Calculated properties

* tetragonal Ba$_3$ZrTi$_2$O$_9$ in #123, -1% equibiaxial strain in (001): PET-MAD-S 1.6 (machine-learned potential) mean atomic volume 13.3 Å3/atom
* rhombohedral ordered ZnGa$_{0.5}$In$_{1.5}$O$_4$ in #166: PBEsol formation enthalpy -1.65 eV/atom
* Zr3Se5S, sheet: PBEsol m$_h$* (harmonic average over directions) 0.186 m_0
* trigonal ordered Sc$_{0.5}$Al$_{0.5}$N in #156: r2SCAN calculated band gap 3.69 eV